{"formula": "wurtzite AlN", "case": "sodium incorporated on the aluminum sublattice (Na_Al), spin magnetic moments of 1 and 0 μB in charge states -1 and -2, respectively", "xc": "HSE06", "ΔQ (-1/-2) [amu^½ Å]": 1.15, "maximum atomic displacement between charge states -1 and -2 [Å]": 0.12}
{"formula": "interstitial H near the interfaces of the HfO2/SiO2 stack on Si(001)", "case": "2.8 Å into a-SiO2 from interface 3, where SiO2 meets HfO2 (second interface), +1 charge: 1 O neighbour(s), -1 charge: 1 Si neighbour(s)", "xc": "HSE06", "remark": "one site in one model; includes a wider rearrangement of the stack; its rebonding leaves an atom further out short of a bond; this method missed its lab check; includes rebonding", "ΔQ (+1/-1) [amu^½ Å]": 21.0}
{"formula": "4H-SiC", "sg": "P63mc", "case": "As on Si's site next to a vacancy of Si, on the hexagonal site of Si and the quasi-cubic site of Si, net spin 1 μB at charge -2 and 0 μB at charge -3, in a metastable form at charge -2", "xc": "HSE06", "ΔQ (-2/-3) [amu^½ Å]": 0.73, "maximum atomic displacement between charge states -2 and -3 [Å]": 0.07}
{"formula": "diamond cubic Si", "sg": "Fd-3m", "case": "silicon–antimony complex (Si_i–Sb_Si), M_tot = 0 μ_B at q = +3, M_tot = 1 μ_B at q = +2, metastable state at q = +2", "xc": "HSE06", "remark": "the pair isn't bound at some charges", "ΔQ (+3/+2) [amu^½ Å]": 2.66, "maximum atomic displacement between charge states +3 and +2 [Å]": 0.44}
{"formula": "beta-Si3N4", "sg": "P63/m", "case": "vacancy–titanium complex (V_N–Ti_Si), N site type: 3 × Si at mean 1.74 Å, spin polarization 1 μB at q = -2 and 2 μB at q = -3", "xc": "HISS", "remark": "the spin is unsure", "ΔQ (-2/-3) [amu^½ Å]": 1.11, "maximum atomic displacement between charge states -2 and -3 [Å]": 0.10}
{"formula": "zincite (ZnO)", "case": "tellurium incorporated on the oxygen sublattice (Te_O), spin magnetic moments of 1 and 0 μB in charge states +1 and 0, respectively", "xc": "HSE06", "ΔQ (+1/0) [amu^½ Å]": 2.64, "maximum atomic displacement between charge states +1 and 0 [Å]": 0.20}
{"formula": "quartz (SiO2)", "sg": "P3221", "case": "interstitial boron (B_i), M_tot = 0 μ_B at q = +1, M_tot = 1 μ_B at q = 0, metastable state at q = +1", "xc": "HISS", "remark": "one charge is never the lowest (negative U)", "ΔQ (+1/0) [amu^½ Å]": 3.93, "maximum atomic displacement between charge states +1 and 0 [Å]": 0.49}
{"formula": "InGaZnO4", "sg": "P2/m", "case": "W on In's site next to interstitial F, with its cations ordered, on the In site with 6 O neighbours at a mean 2.19 Å, net spin 0 μB at charge +2 and 1 μB at charge +1, in a metastable form at charge +1", "xc": "r2SCAN", "ΔQ (+2/+1) [amu^½ Å]": 2.55, "maximum atomic displacement between charge states +2 and +1 [Å]": 0.15}
{"formula": "monoclinic ZrO2", "sg": "P21/c", "case": "N on O's site, on the O site with 3 Zr neighbours at a mean 2.09 Å, net spin 0 μB at charge +3 and 1 μB at charge +2, in a metastable form at charge +2", "xc": "r2SCAN", "remark": "one charge is never the lowest (negative U); the spin is unsure", "ΔQ (+3/+2) [amu^½ Å]": 4.64, "maximum atomic displacement between charge states +3 and +2 [Å]": 0.80}
{"formula": "O-vacancy defect near the Hf0.5Zr0.5O2(100) (orthorhombic)/Al2O3 (amorphous) interface", "case": "o-Hf0.5Zr0.5O2, 4.6 Å from interface 2, 1×Hf + 2×Zr coordination", "xc": "HSE06", "remark": "one site in one model; this method missed its lab check; includes rebonding", "ΔQ (0/-2) [amu^½ Å]": 7.1}
{"formula": "α-GaN", "case": "zinc–indium complex (Zn_Ga–In_Ga), spin magnetic moments of 1 and 0 μB in charge states 0 and -1, respectively", "xc": "DD-r2SCAN", "ΔQ (0/-1) [amu^½ Å]": 1.69, "maximum atomic displacement between charge states 0 and -1 [Å]": 0.14}
{"formula": "H interstitial (H_i) near the interface, o-Hf0.5Zr0.5O2(100) on a-SiO2", "case": "site in a-SiO2 at 1.8 Å from interface no. 1, bound to 1 O in the +1 state and to 1 Si in the -1 state", "xc": "HSE06", "remark": "one site in one model; its depth differs with its charge; this method missed its lab check; includes rebonding", "ΔQ (+1/-1) [amu^½ Å]": 7.8}
{"formula": "nitrogen vacancy near the HfO2/GaN(0001) interface", "case": "depth 6.2 Å in GaN, interface 2 = N-polar (000-1) GaN meeting HfO2, 4 Ga nearest neighbours", "xc": "HSE06", "remark": "one site in one model; this method missed its lab check; includes rebonding", "ΔQ (+3/+1) [amu^½ Å]": 9.1}
{"formula": "monoclinic HfO2", "case": "oxygen–hafnium divacancy (V_O–V_Hf), O site with 3 Hf ligands, mean bond length 2.08 Å, net spin moment 0 μB when the charge is 0 and 1 μB when it is -1, metastable geometry at charge 0", "xc": "DD-r2SCAN", "remark": "one charge is never the lowest (negative U)", "ΔQ (0/-1) [amu^½ Å]": 5.84, "maximum atomic displacement between charge states 0 and -1 [Å]": 0.97}
{"formula": "rutile GeO2", "sg": "P42/mnm", "case": "copper incorporated on the germanium sublattice (Cu_Ge), spin magnetic moments of 3 and 2 μB in charge states 0 and -1, respectively", "xc": "DD-r2SCAN", "ΔQ (0/-1) [amu^½ Å]": 2.28, "maximum atomic displacement between charge states 0 and -1 [Å]": 0.19}
{"formula": "extra Cl atom at an interstitial site near the amorphous SiO2/amorphous InGaZnO4 interface", "case": "amorphous InGaZnO4 layer, 0.1 Å away from interface 2, bonded to 1 oxygen when the charge is +1, and to 1 indium and 1 silicon when it is -1", "xc": "HSE06", "remark": "one site in one model; a metastable level; the glass itself may hold the carrier; this method missed its lab check; includes rebonding", "ΔQ (+1/0) [amu^½ Å]": 15.1}
{"formula": "extra O atom at an interstitial site near the amorphous Al2O3/amorphous In3GaZn2O8 interface", "case": "In3GaZn2O8 (amorphous), 2.8 Å in from interface 1, first coordination shell 1 In + 1 O + 1 Zn at defect charge +2 vs. 1 Al + 2 In + 1 Zn at -2", "xc": "HSE06", "remark": "one site in one model; the glass itself may hold the carrier; not converged with the cell's size; its depth differs with its charge; this method missed its lab check; includes rebonding", "ΔQ (0/-2) [amu^½ Å]": 25.9}
{"formula": "α-Al2O3", "sg": "R-3c", "case": "interstitial nitrogen (N_i), M_tot = 1 μ_B at q = 0, M_tot = 0 μ_B at q = -1, metastable state at q = -1", "xc": "DD-r2SCAN", "ΔQ (0/-1) [amu^½ Å]": 1.62, "maximum atomic displacement between charge states 0 and -1 [Å]": 0.22}
{"formula": "MgO", "sg": "Fm-3m", "case": "iron incorporated on the magnesium sublattice (Fe_Mg), spin magnetic moments of 5 and 4 μB in charge states +1 and 0, respectively", "xc": "HISS", "ΔQ (+1/0) [amu^½ Å]": 1.14, "maximum atomic displacement between charge states +1 and 0 [Å]": 0.12}
{"formula": "A-type La2O3", "case": "fluorine incorporated on the oxygen sublattice (F_O), O site with 6 La ligands, mean bond length 2.73 Å, net spin moment 1 μB when the charge is 0 and 0 μB when it is -1, metastable geometry at charge -1", "xc": "r2SCAN", "remark": "one charge would lose its carrier to a band", "ΔQ (0/-1) [amu^½ Å]": 1.80, "maximum atomic displacement between charge states 0 and -1 [Å]": 0.07}
{"formula": "alpha-Ge", "case": "lithium–vacancy complex (Li_i–V_Ge), spin magnetic moments of 1 and 0 μB in charge states -2 and -3, respectively", "xc": "r2SCAN", "remark": "less sure for a partly filled level; depends on the cell's size", "ΔQ (-2/-3) [amu^½ Å]": 1.13, "maximum atomic displacement between charge states -2 and -3 [Å]": 0.06}
{"formula": "tetragonal SrTiO3", "sg": "I4/mcm", "case": "Ir on Ti's site, net spin 1 μB at charge 0 and 0 μB at charge -1", "xc": "DD-r2SCAN", "remark": "depends on the cell's size; may include a distortion of the host itself", "ΔQ (0/-1) [amu^½ Å]": 1.39, "maximum atomic displacement between charge states 0 and -1 [Å]": 0.06}
{"formula": "rhombohedral LaAlO3", "sg": "R-3c", "case": "aluminum vacancy (V_Al), spin magnetic moments of 1 and 0 μB in charge states 0 and -1, respectively", "xc": "r2SCAN", "remark": "the same atoms are lower as another defect; one charge is never the lowest (negative U); the spin is unsure", "ΔQ (0/-1) [amu^½ Å]": 4.10, "maximum atomic displacement between charge states 0 and -1 [Å]": 0.46}
{"formula": "sinoite (Si2N2O)", "case": "chromium incorporated on the silicon sublattice (Cr_Si), spin magnetic moments of 3 and 4 μB in charge states -3 and -4, respectively", "xc": "r2SCAN", "remark": "one charge is never the lowest (negative U); the same atoms are lower as another defect; the spin is unsure; an unsure charge correction; one charge would lose its carrier to a band", "ΔQ (-3/-4) [amu^½ Å]": 1.70, "maximum atomic displacement between charge states -3 and -4 [Å]": 0.13}